crystal	symmetry	case	method	mean density of states in a window of roughly ±0.4 eV centred on E_F [states/eV per atom]
SrAgIn2	Cmcm	neutral In-on-Sr antisite, 32-atom cell	HSE03	0.350
A15 niobium-germanium	-	germanium-site rhodium, 1 in 8	r²SCAN+SOC	0.932
La₂Ni₂SbP	#187	-	GGA-PBEsol	0.593
YNiSi	#109	neutral yttrium vacancy, 30-atom cell	BEEF-vdW	0.731